crystal & symmetry & system & method & remark & result \\
\hline
ordered In$_{0.5}$Ga$_{0.5}$P$_{0.5}$Sb$_{0.5}$ & P3m1 & - & MS2 & - & electronic density of states near the Fermi level (within about 0.2 eV) 0.130 states/eV per atom \\
Co$_2$PdNi$_2$ & R$\bar{3}$m & - & DFT-r2SCAN & - & electronic density of states near the Fermi level (within about 0.2 eV) 1.094 states/eV per atom; DOS spin polarization near E$_F$ -74.42 %; largest local magnetic moment (spin contribution) 2.011 μ_B \\
Zr$_3$TaC$_4$ & Pm$\bar{3}$m & - & optB88-vdW & - & electronic density of states near the Fermi level (within about 0.2 eV) 0.205 states/eV per atom \\
Mg2Cd & Fm-3m & - & DFT-PBE & - & electronic density of states near the Fermi level (within about 0.2 eV) 0.480 states/eV per atom; mean Fermi velocity ⟨v$_F$⟩ 9.628 10⁵ m/s \\
Ru$_4$IrNi$_3$ & Fmm2 & -3% equibiaxial strain in (010) & DFT-PBE & - & electronic density of states near the Fermi level (within about 0.2 eV) 1.357 states/eV per atom \\
AgBiO3 & R-3 & - & DFT-r2SCAN & doubtful & electronic density of states near the Fermi level (within about 0.2 eV) 0.155 states/eV per atom \\
TiSe2 & - & sheet & DFT-PBE & - & electronic density of states near the Fermi level (within about 0.2 eV) 0.273 states/eV per atom; average in-plane Young's modulus Y$_{2D}$ 57.93 N/m \\
Mn$_3$Al & I4/mmm & +1% equibiaxial strain in (001) & DFT-PBEsol & - & electronic density of states near the Fermi level (within about 0.2 eV) 0.940 states/eV per atom; mean Fermi velocity ⟨v$_F$⟩ 2.562 10⁵ m/s; DOS spin polarization near E$_F$ -50.72 %; largest local magnetic moment (spin contribution) 2.499 μ_B; elastic strain energy 0.712 meV atom⁻¹; direction-averaged in-plane stress σ$_{ip}$ (positive for tension) 1.172 GPa \\